Relaxed structures from a DFT study of Ti on Al's site next to interstitial H in AlN (P63mc)

They can include metastable forms, forms that only their symmetry keeps from distorting, and reference structures, such as a clean host or a free molecule. Many lattices were held, and may come from another functional. Learned potentials proposed many of the starting structures, and made any amorphous part.

A supercell with the defect (79 Al, 1 H, 80 N and 1 Ti atoms, charge -2, net moment 2 μB), relaxed in HSE06:
161
Lattice="-12.4285 0 0 6.2142 -5.3817 9.9579 -1.5536 13.4542 0" pbc="T T T"
Al -12.422 1.807 0.002
Al -9.33 7.183 0.003
Al -10.98 9.934 0.032
Al -1.448 9.936 0.033
Al -6.215 12.563 0.008
H -12.428 10.781 0.615
N -7.761 -0.899 1.902
N -4.661 -0.894 1.91
N -1.56 -0.896 1.905
N -9.316 1.808 1.905
N -6.214 1.789 1.895
N -3.107 1.794 1.897
N -0.007 1.811 1.912
N -10.877 4.482 1.9
N -7.761 4.486 1.896
N -4.661 4.48 1.892
N -1.559 4.485 1.897
N -9.315 7.159 1.907
N -6.212 7.175 1.896
N -3.116 7.16 1.904
N -0.001 7.168 1.898
N -7.761 9.865 1.904
N -4.668 9.868 1.904
N -10.845 9.831 1.963
N -1.585 9.833 1.964
N -10.875 -0.852 2.177
Al -10.875 0.924 2.527
Al -7.778 0.89 2.483
Al -4.659 0.896 2.486
Al -1.546 0.893 2.49
Al -9.319 3.592 2.484
Al -6.214 3.581 2.476
Al -3.105 3.585 2.483
Al -0.005 3.594 2.494
Al -10.878 6.277 2.484
Al -7.761 6.277 2.486
Al -4.665 6.273 2.485
Al -1.554 6.279 2.482
Al -9.308 8.959 2.492
Al -6.213 8.971 2.485
Al -3.121 8.959 2.491
Al -0.001 8.973 2.501
Al -10.89 11.653 2.498
Al -7.771 11.659 2.49
Al -4.657 11.66 2.491
Al -1.54 11.654 2.5
N -9.295 -1.808 4.423
N -6.209 -1.793 4.392
N -3.112 -1.793 4.393
N -0.028 -1.805 4.425
N -7.772 0.897 4.387
N -4.656 0.896 4.386
N -1.554 0.902 4.397
N 1.553 0.948 4.44
N -9.321 3.597 4.381
N -6.213 3.578 4.368
N -3.104 3.586 4.378
N -0.005 3.601 4.399
N -7.761 6.278 4.384
N -4.665 6.274 4.383
N -1.552 6.274 4.379
N 1.549 6.274 4.381
N -9.308 8.963 4.39
N -6.214 8.966 4.388
N -3.121 8.963 4.39
N -0.001 8.962 4.407
Al 1.554 -0.89 4.914
Al -7.765 -0.9 4.984
Al -4.66 -0.899 4.981
Al -1.558 -0.897 4.987
Al -9.315 1.81 4.996
Al -6.215 1.785 4.967
Al -3.108 1.797 4.984
Al -0.006 1.809 4.997
Al -7.763 4.48 4.964
Al -4.663 4.475 4.963
Al -1.561 4.489 4.988
Al 1.558 4.486 4.988
Al -9.325 7.175 4.962
Al -6.213 7.175 4.994
Al -3.104 7.176 4.961
Al -0.001 7.171 4.981
Al -7.767 9.864 4.979
Al -4.662 9.864 4.98
Al -1.563 9.86 4.977
Al 1.562 9.859 4.977
N -7.762 4.468 6.839
N -4.663 4.466 6.837
N -9.346 7.189 6.836
N -3.082 7.189 6.835
N -6.221 -3.586 6.868
N -3.1 -3.584 6.869
N 0.001 -3.589 6.883
N 3.105 -3.591 6.883
N -7.764 -0.895 6.883
N -4.659 -0.903 6.881
N -1.559 -0.887 6.888
N 1.554 -0.889 6.857
N -6.212 1.771 6.853
N -3.112 1.798 6.883
N -0.008 1.805 6.894
N 3.117 1.804 6.893
N -1.563 4.485 6.888
N 1.561 4.485 6.889
N -6.213 7.172 6.895
N 0 7.172 6.875
Al 0.005 -1.788 7.448
Al 3.101 -1.791 7.448
Al -6.214 3.572 7.448
Al -7.805 6.266 7.441
Al -4.622 6.265 7.441
Al -6.215 -1.799 7.475
Al -3.105 -1.798 7.476
Al -7.764 0.897 7.473
Al -4.662 0.894 7.471
Al -1.559 0.906 7.478
Al 1.557 0.901 7.455
Al -3.128 3.597 7.504
Al -0.001 3.599 7.483
Al 3.129 3.601 7.507
Al -1.556 6.284 7.477
Al 1.556 6.284 7.477
Al -6.214 8.98 7.492
Al -3.109 8.965 7.465
Al 0 8.966 7.464
Al 3.109 8.965 7.466
N -4.41 6.209 9.244
N 4.41 6.211 9.245
N -4.661 -4.333 9.334
N -6.214 3.492 9.303
N -1.544 -4.472 9.368
N 1.553 -4.477 9.369
N 4.651 -4.47 9.37
N -6.231 -1.772 9.371
N -3.088 -1.771 9.372
N 0.005 -1.785 9.36
N 3.099 -1.79 9.359
N -4.655 0.876 9.369
N -1.55 0.905 9.374
N 1.553 0.899 9.363
N 4.651 0.883 9.371
N -3.125 3.576 9.393
N 0.001 3.596 9.377
N 3.125 3.581 9.396
N -1.508 6.283 9.37
N 1.509 6.286 9.37
Al 0 -3.58 9.948
Al 1.554 -0.89 9.946
Al -6.215 1.773 9.947
Al -3.062 7.172 9.949
Al -3.113 -3.575 9.956
Al 3.106 -3.581 9.95
Al -4.66 -0.909 9.955
Al -1.546 -0.885 9.951
Al 4.65 -0.897 9.953
Al 0.003 1.804 9.951
Al 3.112 1.805 9.956
Al -1.576 4.488 9.955
Al 1.576 4.491 9.955
Ti -6.214 7.043 9.954
Al 3.062 7.174 9.95
